* Cu2In3Sn (No. 224): DFT-r2SCAN transport spin polarization (negative if minority spins dominate) 0.00 %, min. plasma freq. over all directions 7.32 eV, maximum directional plasma frequency ω_p,max 7.32 eV, bulk resistivity times mean free path, ρ_0λ 11.7 10⁻¹⁶ Ω m², ρλ figure of merit along the optimum axis 11.7 10⁻¹⁶ Ω m², ρ × λ (worst-case axis) 11.7 10⁻¹⁶ Ω m²
* Ag3SeS2 (I-4m2): DFT-r2SCAN transport spin polarization (negative if minority spins dominate) 0.00 %, min. plasma freq. over all directions 4.45 eV, maximum directional plasma frequency ω_p,max 4.79 eV, bulk resistivity times mean free path, ρ_0λ 11.0 10⁻¹⁶ Ω m², ρλ figure of merit along the optimum axis 10.4 10⁻¹⁶ Ω m², ρ × λ (worst-case axis) 12.3 10⁻¹⁶ Ω m²
* Y4SbTe3 (No. 164): DFT-r2SCAN transport spin polarization (negative if minority spins dominate) 0.00 %, min. plasma freq. over all directions 2.02 eV, maximum directional plasma frequency ω_p,max 3.26 eV, bulk resistivity times mean free path, ρ_0λ 29.5 10⁻¹⁶ Ω m², ρλ figure of merit along the optimum axis 24.9 10⁻¹⁶ Ω m², ρ × λ (worst-case axis) 47.0 10⁻¹⁶ Ω m²
* CsHf4Zr6As8Te4 (No. 10): DFT-r2SCAN transport spin polarization (negative if minority spins dominate) 0.00 %, maximum directional plasma frequency ω_p,max 3.70 eV, bulk resistivity times mean free path, ρ_0λ 28.9 10⁻¹⁶ Ω m², ρλ figure of merit along the optimum axis 19.1 10⁻¹⁶ Ω m², √⟨v_F²⟩ 5.02 10⁵ m/s, plasma frequency along the a axis 3.68 eV
* Sb2Te (P-3m1): DFT-r2SCAN transport spin polarization (negative if minority spins dominate) 0.00 %, min. plasma freq. over all directions 8.80 eV, maximum directional plasma frequency ω_p,max 9.29 eV, bulk resistivity times mean free path, ρ_0λ 8.5 10⁻¹⁶ Ω m², ρλ figure of merit along the optimum axis 8.0 10⁻¹⁶ Ω m², ρ × λ (worst-case axis) 8.8 10⁻¹⁶ Ω m²
* Ir2Al3 (No. 71): DFT-r2SCAN transport spin polarization (negative if minority spins dominate) 0.00 %, min. plasma freq. over all directions 2.78 eV, maximum directional plasma frequency ω_p,max 7.06 eV, bulk resistivity times mean free path, ρ_0λ 17.0 10⁻¹⁶ Ω m², ρλ figure of merit along the optimum axis 8.4 10⁻¹⁶ Ω m², ρ × λ (worst-case axis) 39.5 10⁻¹⁶ Ω m²
* Mg2Ag3In (P-3m1): DFT-r2SCAN transport spin polarization (negative if minority spins dominate) 0.00 %, min. plasma freq. over all directions 6.72 eV, maximum directional plasma frequency ω_p,max 7.35 eV, bulk resistivity times mean free path, ρ_0λ 12.5 10⁻¹⁶ Ω m², ρλ figure of merit along the optimum axis 11.8 10⁻¹⁶ Ω m², ρ × λ (worst-case axis) 14.3 10⁻¹⁶ Ω m²
* Ca3IrN3 (No. 63): DFT-r2SCAN transport spin polarization (negative if minority spins dominate) 0.00 %, min. plasma freq. over all directions 0.69 eV, maximum directional plasma frequency ω_p,max 1.78 eV, bulk resistivity times mean free path, ρ_0λ 41.9 10⁻¹⁶ Ω m², ρλ figure of merit along the optimum axis 29.5 10⁻¹⁶ Ω m², ρ × λ (worst-case axis) 167.0 10⁻¹⁶ Ω m²
* Y3SbTe2 (Immm): r2SCAN+rVV10 transport spin polarization (negative if minority spins dominate) 0.00 %, √⟨v_F²⟩ 7.22 10⁵ m/s, min. plasma freq. over all directions 4.32 eV, bulk resistivity times mean free path, ρ_0λ 16.8 10⁻¹⁶ Ω m², ρλ figure of merit along the optimum axis 15.2 10⁻¹⁶ Ω m², ρ × λ (worst-case axis) 18.7 10⁻¹⁶ Ω m²
* Cu4Zn5Al (No. 83): DFT-r2SCAN transport spin polarization (negative if minority spins dominate) 0.00 %, min. plasma freq. over all directions 7.76 eV, maximum directional plasma frequency ω_p,max 8.31 eV, bulk resistivity times mean free path, ρ_0λ 10.2 10⁻¹⁶ Ω m², ρλ figure of merit along the optimum axis 10.0 10⁻¹⁶ Ω m², ρ × λ (worst-case axis) 10.8 10⁻¹⁶ Ω m²
* ordered CuIn1.5Al0.5 (No. 115): DFT-r2SCAN transport spin polarization (negative if minority spins dominate) 0.00 %, min. plasma freq. over all directions 7.63 eV, maximum directional plasma frequency ω_p,max 7.99 eV, bulk resistivity times mean free path, ρ_0λ 10.1 10⁻¹⁶ Ω m², ρλ figure of merit along the optimum axis 9.8 10⁻¹⁶ Ω m², ρ × λ (worst-case axis) 10.7 10⁻¹⁶ Ω m²
* scandium monotelluride (No. 166): r2SCAN+rVV10 transport spin polarization (negative if minority spins dominate) 0.00 %, √⟨v_F²⟩ 3.59 10⁵ m/s, min. plasma freq. over all directions 3.11 eV, bulk resistivity times mean free path, ρ_0λ 20.0 10⁻¹⁶ Ω m², ρλ figure of merit along the optimum axis 19.5 10⁻¹⁶ Ω m², ρ × λ (worst-case axis) 20.2 10⁻¹⁶ Ω m²
* IrAl4 (No. 12): DFT-r2SCAN transport spin polarization (negative if minority spins dominate) 0.00 %, min. plasma freq. over all directions 3.54 eV, maximum directional plasma frequency ω_p,max 5.60 eV, bulk resistivity times mean free path, ρ_0λ 17.8 10⁻¹⁶ Ω m², ρλ figure of merit along the optimum axis 11.3 10⁻¹⁶ Ω m², ρ × λ (worst-case axis) 26.9 10⁻¹⁶ Ω m²
* Sn5Bi6 (No. 166): DFT-r2SCAN transport spin polarization (negative if minority spins dominate) 0.00 %, min. plasma freq. over all directions 6.50 eV, maximum directional plasma frequency ω_p,max 7.25 eV, bulk resistivity times mean free path, ρ_0λ 12.1 10⁻¹⁶ Ω m², ρλ figure of merit along the optimum axis 11.5 10⁻¹⁶ Ω m², ρ × λ (worst-case axis) 13.5 10⁻¹⁶ Ω m²
* Mg2AuGa8 (No. 123): DFT-r2SCAN transport spin polarization (negative if minority spins dominate) 0.00 %, min. plasma freq. over all directions 6.69 eV, maximum directional plasma frequency ω_p,max 7.80 eV, bulk resistivity times mean free path, ρ_0λ 9.8 10⁻¹⁶ Ω m², ρλ figure of merit along the optimum axis 9.1 10⁻¹⁶ Ω m², ρ × λ (worst-case axis) 11.4 10⁻¹⁶ Ω m²
* InBi2 (No. 164): r2SCAN+rVV10 transport spin polarization (negative if minority spins dominate) 0.00 %, √⟨v_F²⟩ 13.14 10⁵ m/s, min. plasma freq. over all directions 7.84 eV, bulk resistivity times mean free path, ρ_0λ 9.9 10⁻¹⁶ Ω m², ρλ figure of merit along the optimum axis 8.4 10⁻¹⁶ Ω m², ρ × λ (worst-case axis) 10.9 10⁻¹⁶ Ω m²
* hexagonal tantalum disilicide: DFT-r2SCAN transport spin polarization (negative if minority spins dominate) 0.00 %, min. plasma freq. over all directions 3.34 eV, maximum directional plasma frequency ω_p,max 4.20 eV, bulk resistivity times mean free path, ρ_0λ 19.7 10⁻¹⁶ Ω m², ρλ figure of merit along the optimum axis 19.5 10⁻¹⁶ Ω m², ρ × λ (worst-case axis) 20.3 10⁻¹⁶ Ω m²
* LiCu2Sn (No. 225): DFT-r2SCAN transport spin polarization (negative if minority spins dominate) 0.00 %, min. plasma freq. over all directions 7.67 eV, maximum directional plasma frequency ω_p,max 7.67 eV, bulk resistivity times mean free path, ρ_0λ 10.4 10⁻¹⁶ Ω m², ρλ figure of merit along the optimum axis 10.4 10⁻¹⁶ Ω m², ρ × λ (worst-case axis) 10.4 10⁻¹⁶ Ω m²
* Nb5Si3 (I4/mcm): DFT-r2SCAN transport spin polarization (negative if minority spins dominate) 0.00 %, min. plasma freq. over all directions 2.84 eV, maximum directional plasma frequency ω_p,max 3.06 eV, bulk resistivity times mean free path, ρ_0λ 20.3 10⁻¹⁶ Ω m², ρλ figure of merit along the optimum axis 19.1 10⁻¹⁶ Ω m², ρ × λ (worst-case axis) 23.4 10⁻¹⁶ Ω m²
* CaIn3N4 (P-43m): r2SCAN+rVV10 transport spin polarization (negative if minority spins dominate) -100 %, √⟨v_F²⟩ 0.66 10⁵ m/s, min. plasma freq. over all directions 0.98 eV, bulk resistivity times mean free path, ρ_0λ 41.4 10⁻¹⁶ Ω m², ρλ figure of merit along the optimum axis 41.4 10⁻¹⁶ Ω m², ρ × λ (worst-case axis) 41.4 10⁻¹⁶ Ω m²
* Au6Sn5 (No. 15): DFT-r2SCAN transport spin polarization (negative if minority spins dominate) 0.00 %, min. plasma freq. over all directions 4.33 eV, maximum directional plasma frequency ω_p,max 4.70 eV, bulk resistivity times mean free path, ρ_0λ 18.1 10⁻¹⁶ Ω m², ρλ figure of merit along the optimum axis 17.5 10⁻¹⁶ Ω m², ρ × λ (worst-case axis) 18.9 10⁻¹⁶ Ω m²
* Mg2Cu6Si3 (No. 72): DFT-r2SCAN transport spin polarization (negative if minority spins dominate) 0.00 %, min. plasma freq. over all directions 3.68 eV, maximum directional plasma frequency ω_p,max 3.95 eV, bulk resistivity times mean free path, ρ_0λ 19.7 10⁻¹⁶ Ω m², ρλ figure of merit along the optimum axis 19.2 10⁻¹⁶ Ω m², ρ × λ (worst-case axis) 20.2 10⁻¹⁶ Ω m²
* niobium disulfide (No. 166): DFT-r2SCAN transport spin polarization (negative if minority spins dominate) 0.00 %, min. plasma freq. over all directions 1.52 eV, maximum directional plasma frequency ω_p,max 5.31 eV, bulk resistivity times mean free path, ρ_0λ 13.6 10⁻¹⁶ Ω m², ρλ figure of merit along the optimum axis 9.6 10⁻¹⁶ Ω m², ρ × λ (worst-case axis) 83.5 10⁻¹⁶ Ω m²
* Ge5Te4I (No. 166): r2SCAN+rVV10 transport spin polarization (negative if minority spins dominate) 0.00 %, √⟨v_F²⟩ 6.00 10⁵ m/s, min. plasma freq. over all directions 3.38 eV, bulk resistivity times mean free path, ρ_0λ 22.6 10⁻¹⁶ Ω m², ρλ figure of merit along the optimum axis 17.0 10⁻¹⁶ Ω m², ρ × λ (worst-case axis) 27.0 10⁻¹⁶ Ω m²
* Rb4Pd (Pmmn): r2SCAN+rVV10 transport spin polarization (negative if minority spins dominate) 0.00 %, √⟨v_F²⟩ 5.58 10⁵ m/s, min. plasma freq. over all directions 1.08 eV, bulk resistivity times mean free path, ρ_0λ 39.6 10⁻¹⁶ Ω m², ρ × λ (worst-case axis) 192.7 10⁻¹⁶ Ω m², plasma frequency along the a axis 2.99 eV
* Y3Se4 (No. 65): r2SCAN+rVV10 transport spin polarization (negative if minority spins dominate) 0.00 %, √⟨v_F²⟩ 7.54 10⁵ m/s, min. plasma freq. over all directions 3.16 eV, bulk resistivity times mean free path, ρ_0λ 28.4 10⁻¹⁶ Ω m², ρλ figure of merit along the optimum axis 25.6 10⁻¹⁶ Ω m², ρ × λ (worst-case axis) 34.3 10⁻¹⁶ Ω m²
* Hf3TaC4 (No. 221): DFT-r2SCAN transport spin polarization (negative if minority spins dominate) 0.00 %, min. plasma freq. over all directions 5.33 eV, maximum directional plasma frequency ω_p,max 5.33 eV, bulk resistivity times mean free path, ρ_0λ 15.0 10⁻¹⁶ Ω m², ρλ figure of merit along the optimum axis 15.0 10⁻¹⁶ Ω m², ρ × λ (worst-case axis) 15.0 10⁻¹⁶ Ω m²
* LiY4Mg3 (No. 47): r2SCAN+rVV10 transport spin polarization (negative if minority spins dominate) 0.00 %, √⟨v_F²⟩ 2.78 10⁵ m/s, min. plasma freq. over all directions 2.87 eV, bulk resistivity times mean free path, ρ_0λ 15.8 10⁻¹⁶ Ω m², ρλ figure of merit along the optimum axis 15.1 10⁻¹⁶ Ω m², ρ × λ (worst-case axis) 17.2 10⁻¹⁶ Ω m²
* SnTe3 (No. 123): r2SCAN+rVV10 transport spin polarization (negative if minority spins dominate) 0.00 %, √⟨v_F²⟩ 14.03 10⁵ m/s, min. plasma freq. over all directions 7.91 eV, bulk resistivity times mean free path, ρ_0λ 11.3 10⁻¹⁶ Ω m², ρλ figure of merit along the optimum axis 10.6 10⁻¹⁶ Ω m², ρ × λ (worst-case axis) 11.7 10⁻¹⁶ Ω m²
* WC-type hafnium monosulfide (No. 187): DFT-r2SCAN transport spin polarization (negative if minority spins dominate) 0.00 %, min. plasma freq. over all directions 0.93 eV, maximum directional plasma frequency ω_p,max 1.19 eV, bulk resistivity times mean free path, ρ_0λ 201.3 10⁻¹⁶ Ω m², ρλ figure of merit along the optimum axis 179.5 10⁻¹⁶ Ω m², ρ × λ (worst-case axis) 214.4 10⁻¹⁶ Ω m²
* Pt2Sn5 (R-3m): DFT-r2SCAN transport spin polarization (negative if minority spins dominate) 0.00 %, min. plasma freq. over all directions 4.79 eV, maximum directional plasma frequency ω_p,max 5.34 eV, bulk resistivity times mean free path, ρ_0λ 16.4 10⁻¹⁶ Ω m², ρλ figure of merit along the optimum axis 14.8 10⁻¹⁶ Ω m², ρ × λ (worst-case axis) 17.3 10⁻¹⁶ Ω m²
* Cu3Be (No. 123): DFT-r2SCAN transport spin polarization (negative if minority spins dominate) 0.00 %, min. plasma freq. over all directions 8.45 eV, maximum directional plasma frequency ω_p,max 8.48 eV, bulk resistivity times mean free path, ρ_0λ 7.2 10⁻¹⁶ Ω m², ρλ figure of merit along the optimum axis 7.0 10⁻¹⁶ Ω m², ρ × λ (worst-case axis) 7.7 10⁻¹⁶ Ω m²